{"formula": "Ge on Ga's site with added H near the interface of Al2O3 on cation-terminated In0.5Ga0.5As(001)", "case": "3.6 Å into the In0.5Ga0.5As from interface 1, the upper cation-terminated (001) face of In0.5Ga0.5As against Al2O3", "xc": "HISS", "remark": "one site in one model; a metastable level in HSE06; the same calculation in HSE06 missed its lab check", "transition level above valence band of In0.5Ga0.5As (+1/0) [eV]": 0.35}